{"compound": "amorphous phase of CaMgSi2O6", "system": "reaction Mg-O + NH3 → Mg-NH2 + H-O of one molecule with one Mg-O bond, at one 1.97 Å Mg–O bond chosen for a low-energy product, with the attacked Mg bonded to 4 O and the leaving O bonded to 1 Si and 2 Mg at 112° and 125° to the bond", "method": "transition-state theory on r2SCAN+rVV10", "remark": "not checked against measurements; a learned potential made the glass; other bonds change too; may be several orders of magnitude too high; the search is unsure in glasses with a metal; includes the molecule's move from another atom, where it may react more easily; the attacked bond doesn't fully break; no tunnelling or back reaction", "log10 rate coefficient (s⁻¹, molecule already at the bond, 25 °C)": -11.0}